First-principles data

RPBE ΔSCF on r2SCAN+rVV10 geometries run on bare Rh(111), surface Rh atom (bonded to 9 Rh, and to Cl and W of the adsorbate; 0.1 Å above the adsorbate-free surface's top heavy atom; one of 2 alike) beside the adsorbed product of the step WCl5 → WCl4* + Cl*, coverage 1.01 per nm² (remark: its lab check passed, but had no case like this; the product may have lower forms) finished: Rh 3d5/2 core-level binding energy (CLBE, Fermi-level reference, aligned to one measured peak) = 306.99 eV, Rh 3d5/2 relative binding energy (substrate line set to zero) = -0.23 eV